Simulation summary

r2SCAN+rVV10 predicts that a-ZnO-In2O3-WO3 (molar ratio 78.4:13.6:8) (remark: a learned potential made the glass) has a volumetric mass density of 6.15 g/cm3.